Computed values

r²SCAN+rVV10 gives the band of the C-H stretch of CH3 bonded to N (the lower in wavenumber of 2 such; one mode per cell) at the reacting site after the step Ge-H* + Hf(NEtMe)4 → Ge-NEtMe* + HfH(NEtMe)3 on H/Ge(100)-(2×1) at 1 ML coverage (one H on each dimerized Ge) (computational cell 1.3 nm² in area) (remark: not checked against measurements; the product may have lower forms) an out-of-plane IR intensity per cell of 10 km/mol. DFT (PBEsol) gives the band of the up-and-down vibration of H bonded to three Mo (mixed with the in-plane vibration of H bonded to three Mo; one mode per cell) at the reacting site after the step AlHMe2 → AlMe2* + H* on bare (110)-oriented Mo (computational cell 1.1 nm² in area) (remark: such values missed their lab check in r2SCAN+rVV10; the product may have lower forms) an ω_harm of 1241 1/cm.